DFT results

At the r2SCAN+rVV10 level, Ho2PmK3Se6 (C2/m) shows an electron density-of-states effective mass of 1.4 m_e, a Nc at 300 K of 3.9e+19 cm^-3, a gap to the next-higher conduction band of 0.37 eV, a hole eff. mass of 0.70 m_e, an effective hole mass for density of states calculations of 1.3 m_e and an effective valence band density of states (300 K) of 3.8e+19 cm^-3.